DFT results

compound & symmetry & case & theory & computed lowest direct bandgap [eV] & experiment \\
\hline
PbSi2C3 & I-4m2 & - & GW (G₀W₀@PBE) & 1.815 & - \\
orthorhombic scandium tantalate (ScTaO4) & Cmmm & ε_biax = -1% in the (100) plane & PBE & 2.665 & - \\
PbSrHf2O6 & Fm-3m & - & PBEsol & 3.119 & - \\
anatase titanium dioxide & - & ε_biax = +1.2% in the (001) plane & GW (G₀W₀@PBEsol) & 3.871 & unstrained TiO2 (anatase, I41/amd): smallest direct gap 3.5 eV \\
rhombohedral La2WO6 & R-3 & - & GW (G₀W₀@PBEsol) & 4.787 & - \\
cubic perovskite LAO & - & ε_biax = +1.5% in the (001) plane & GW (G₀W₀@PBE) & 4.734 & unstrained LaAlO3 (perovskite, R-3c): band gap 5.6 eV \\
wurtzite Si0.5Ge0.5 & - & -1.5% axial strain in the [1-100] direction & PW91 & 0.380 & - \\
rhombohedral CuAlTi2O6 & R3 & ε_biax = +1.2% in the (0001) plane & PBEsol & 1.047 & - \\
trigonal Mg6SeTe5 & P3m1 & - & optB88-vdW & 2.115 & - \\
tetragonal sodium lanthanum titanate (NaLaTi2O6) & I-42m & - & HSE06 & 3.473 & - \\
trigonal ScGe2SbTe5 & P3m1 & ε_biax = +1% in the (0001) plane & PBE0 & 1.245 & - \\
HfZr2TiO8 & Pm & +1% uniaxial strain along [001] & HSE06 & 5.230 & - \\